DFT results

Q: What does MACE-MPA-0 (machine-learned potential) give for TaNbCo6 (space group P4/mmm) (-1% uniaxial strain along [100])?
A: The elastic strain energy is 0.804 meV per atom and the uniaxial normal stress (compression negative) is -2.089 GPa.

Q: What does DFT (PBE) give for defect chalcopyrite mercury gallium sulfide (-1% strain applied along the [001] axis)?
A: The elastic strain energy is 0.259 meV per atom and the uniaxial normal stress (compression negative) is -0.308 GPa.

Task: estimate the PBE+D3 result for ceria (ceric oxide) (space group Fm-3m) (+4.5% strain applied along the [111] axis).
Answer: elastic strain energy 10.73 meV per atom and uniaxial normal stress (compression negative) 5.506 GPa

Q: What does DFT (PBEsol) give for SnSi3CGe3 (space group Cm) (+1.5% biaxial strain parallel to (100), zero out-of-plane strain)?
A: The elastic strain energy is 5.784 meV per atom and the avg. in-plane stress (+ = tension) is 3.129 GPa.

Task: estimate the PET-OMat-S (machine-learned potential) result for Sr2ZrSnO6 (space group P4/m) (under biaxial strain of -1% in the (110) plane).
Answer: elastic strain energy 2.913 meV per atom and avg. in-plane stress (+ = tension) -3.374 GPa

Task: estimate the PET-MAD-S 1.6 (machine-learned potential) result for CaMg2Bi2 (space group P-3m1) (+3% strain applied along the [0001] axis).
Answer: elastic strain energy 4.708 meV per atom and uniaxial normal stress (compression negative) 1.645 GPa

Task: estimate the DFT (PBE) result for tetragonal InTe (space group I4/mcm) (+1.5% shear strain between [100] and [001]).
Answer: elastic strain energy 0.282 meV per atom and stress in shear 0.179 GPa

Task: estimate the CHGNet 0.3.0 (machine-learned potential) result for Hf2N (space group P42/mnm) (+2% uniaxial strain along [001]).
Answer: elastic strain energy 2.448 meV per atom and uniaxial normal stress (compression negative) 2.309 GPa